[r²SCAN+rVV10] 0.25 ML O(hcp)/Ru(0001)-(2×2), surface Ru atom (bonded to H and 9 Ru; 1.2 Å below the adsorbate-free surface's top heavy atom; one of 2 alike) beside intact adsorbed SiMe2(NMe2)2, adsorbed at an areal density of 0.99/nm²: Ru-H bond distance = 1.94 Å, Ru-Ru bond length (min) = 2.56 Å, largest bonded Ru–Ru distance = 2.71 Å
[r²SCAN+rVV10] bare RuAl(110), surface Ru atom (bonded to H, 6 Al and 4 Ru; level with the adsorbate-free surface's top heavy atom; one of 2 alike) beside intact adsorbed HNEt2, coverage 1.00 per nm²: Ru-H bond distance = 2.01 Å, Ru-Al bond length (min) = 2.56 Å, distance from Ru to its farthest bonded Al neighbor = 2.59 Å, Ru-Ru bond length (min) = 2.97 Å, largest bonded Ru–Ru distance = 2.98 Å